Compound	Symmetry	System	Method	Result
CaFeAuP	P4/nmm, #129	-	r2SCAN meta-GGA	average on-site plus induced spin moment μs per Fe 2.52 μB
EuIrGe3	I4mm, #107	151Eu Mössbauer spectroscopy	r2SCAN meta-GGA	δIS (Eu, rel. to EuF3) -9.8 mm/s; nuclear quadrupole coupling constant of europium 3.68 mm/s; principal EFG component Vzz at the Eu site 2.93 ×10²¹ V/m²; europium electric field gradient (EFG) asymmetry parameter 0.01
Sc2HfAs2	P4/mbm, #127	-	r2SCAN meta-GGA	calculated band gap 0.00 eV
Ca3RuGa3Ge2	P-62m	-	r2SCAN meta-GGA	average net Bader charge per Ca atom 1.33 e; average net Bader charge per Ru atom -1.10 e; average net Bader charge per Ga atom -0.08 e; average net Bader charge per Ge atom -1.33 e
YScMg2	P4/mmm	-	r2SCAN meta-GGA	saturation magnetisation μ_0M_s 0.047 T; spin polarisation P(EF) 16 %
NpSb2	Cmce	-	r2SCAN+rVV10	Np 6d projected DOS at the Fermi level (states/eV per Np atom) 0.13; Np 5f projected DOS at the Fermi level (states/eV per Np atom) 0.34; Sb 5s projected DOS at the Fermi level (states/eV per Sb atom) 0.013; Sb 5p projected DOS at the Fermi level (states/eV per Sb atom) 0.16
ThRhBi	F-43m, #216	-	r2SCAN+rVV10	G 45.8 GPa; tensile modulus 121 GPa; Poisson's ratio 0.33; density ρ 11.7 g/cc; K 116 GPa; universal anisotropic index 0.51
LaAl(PO4)2	P-3, #147	-	r2SCAN meta-GGA	formation energy from the elements -3.06 eV atom⁻¹
CuNiP2O7	C2, #5	-	r2SCAN+U	Ni quadrupolar coupling constant CQ (absolute value) 30.0 MHz; highest zero-field quadrupole resonance frequency of the Ni nuclei 15.0 MHz; principal EFG component Vzz at the P site 6.05 ×10²¹ V/m²; phosphorus electric field gradient (EFG) asymmetry parameter 0.21
MgAg4Zn2Ga2	C2/m, #12	-	r2SCAN meta-GGA	reflectivity for light of wavelength 450 nm 78 %; reflectivity for light of wavelength 550 nm 75 %; reflectivity for light of wavelength 633 nm 76 %; reflectivity for light of wavelength 650 nm 76 %
ordered Sn0.2Ge0.8Se	C2/m, #12	-	r2SCAN meta-GGA	B0 56 GPa
CuMnHfS4	Imma, #74	-	r2SCAN meta-GGA	principal EFG component Vzz at the Cu site -1.71 ×10²¹ V/m²; copper electric field gradient (EFG) asymmetry parameter 0.05; Cu quadrupolar coupling constant CQ (absolute value) 9.09 MHz; highest zero-field quadrupole resonance frequency of the Cu nuclei 4.55 MHz; principal EFG component Vzz at the Mn site -0.81 ×10²¹ V/m²; manganese electric field gradient (EFG) asymmetry parameter 0.09
KCdP	P4/nmm, #129	-	r2SCAN+rVV10	hole effective mass in the ab plane 0.38 m_e; m*h,∥c 27 m_e
LiMgIrO4	Imma, #74	-	r2SCAN meta-GGA	Bader volume averaged over Li sites 3.4 Å3; Bader volume averaged over Mg sites 4.5 Å3; Bader volume averaged over Ir sites 11.6 Å3; Bader volume averaged over O sites 14.3 Å3
SrCdMn2Cl8	P2/m, #10	-	r2SCAN+U+rVV10	calculated lowest direct bandgap 3.85 eV
Cr2Se3	C2/m, #12	-	r2SCAN meta-GGA	magnetic moment 1.20 μB/atom